With DFT-LDA, we obtain for a neutral Te monovacancy in B3 MgTe (32-atom cell) a mean outward shift of the defect site's first shell of neighbours of -0.408 Å and a largest shift of a host atom of 0.408 Å.

Calculations on a neutral Zr monovacancy (next to 2 C and 4 N) in Zr$_2$CN (P4/mmm) (32-atom cell) with GGA-PBE yield a mean outward shift of the defect site's first shell of neighbours of 0.116 Å and a largest shift of a host atom of 0.120 Å.